Computed values

the elementary step BH$_{3}$* + Cl* ⟶ BH$_{2}$* + HCl* on Cl-precovered Ir(111) at 7.8 Cl per nm² (slab area 1.03 × 10⁻¹⁴ cm² per cell) was studied in RPBE//rev-vdW-DF2 (remark: the layer rearranges into a higher form than its reference, and a lower one may exist; an adsorbed state may be short-lived; the search may have missed a lower arrangement of the layer; further bonds break past the saddle), where its E$_{a}$,rev (from separately adsorbed products) equals 1.32 eV.
Within r2SCAN ΔSCF on r2SCAN+rVV10 geometries, a C atom (in C2H3O2; bonded to 2 O and C) of reacted acetic acid (split into C2H3O2 (on Ta) and H (on O)) on amorphous Ta$_{2}$O$_{5}$ with 4.7 OH groups/nm² (coverage = 0.79/nm2) (remark: its lab check passed, but had no case like this; one small patch, and a learned potential made the glass; the surface is metastable, as it has a lower form; other products may be lower) is found to have a binding energy E$_{b}$ of the carbon 1s level with respect to the vacuum level of the surface without adsorbates (calibrated to one measured line) of 293.25 eV.
Within binary-encounter-Bethe (BEB) theory on Hartree-Fock orbitals with an ωB97M-V threshold, gaseous Te(OH)(OtBu) (name: (tert-butoxo)(hydroxo)tellurium) (remark: this method missed its lab check) is found to have a total electron ionization (EI) cross-section maximum of 18.0 Å².
Within r2SCAN+rVV10, a surface O atom (bonded to Si, and to Al of the adsorbate; accepting an H bond from N; 0.1 Å below the adsorbate-free surface's top heavy atom) beside intact adsorbed AlMe2Cl on β-Si3N4(0001) with 6.0 OH and 6.0 NH per nm² (coverage 0.67 per nm²) (remark: the surface is metastable, as it has a lower form; a bond of the surface opens) is found to have an O–Si bond length of 1.60 Å, a bond length between surface O and adsorbate Al of 1.82 Å and an accepted H-bond length (H···acceptor, N donor) of 1.63 Å.
Within TASK on r2SCAN geometries, Cu-doped ZnSe (F-43m, 6.25% of Zn sites substituted, 1.4×10²¹ cm⁻³) (neutral dopants arranged periodically, fixed undoped r2SCAN cell, without spin-orbit interaction) (remark: not checked against measurements; its carriers are neither clearly free nor bound; the valence band edge is ill-defined) is found to have a centroid of the majority-spin Cu d resonance in the valence band relative to E$_{VBM}$ of -0.33 eV, a bottom of the majority-spin Cu d level in the valence band (above the valence band edge) of -0.60 eV, a top of the majority-spin Cu d level in the valence band above the valence band edge of -0.04 eV, a fractional occupation of the majority-channel Cu d level in the valence band of 100 % and a share on Cu of the majority-spin Cu d level in the valence band of 37 %.
Within hybrid DFT (HSE06), the Cu_Si–H complex near the Si(001)/SiO$_{2}$ interface (3.6 angstroms inside the silicon from interface 1) (remark: one site in one model; shallow levels aren't counted) is found to have a preferred charge state for a Fermi level at the Si valence-band edge of 0.00 e and a stable charge q with the Fermi energy at the bottom of the Si conduction band of -1 e.
Within LAK with a full core hole on r2SCAN geometries, an O atom (neighbours Zn at 1.93 Å (which has 4 O), In at 2.04 Å (5 O), In at 2.20 Å (6 O)) in a-In–Ga–Zn–O with cation ratio In:Ga:Zn = 2:1:2 (undefected host, quenched structure no. 6, broadening width 1 eV, energies corrected to reproduce the experimental peak in ZnO) (remark: such values missed their lab check; a learned potential made the glass) is found to have a location of the 5th of 5 maxima in the O K-edge absorption cross-section of 545.4 eV.
Within DFT (r2SCAN), H interstitial near the GeO$_{2}$–Ge(111) interface (d = 5.8 Å from interface 1 into a-GeO$_{2}$, bonding: 1 O (q = +1), 1 O (q = -1)) (remark: one site in one model; one charge is only metastable; includes a wider rearrangement of the stack; the H stays a proton, with its electrons on the stack's own atoms; its depth differs with its charge; the same calculation in HSE06 missed its lab check) is found to have a +1/0 CTL with respect to the VBM of Ge of 0.93 eV and a +1/-1 CTL with respect to the VBM of Ge of 0.52 eV.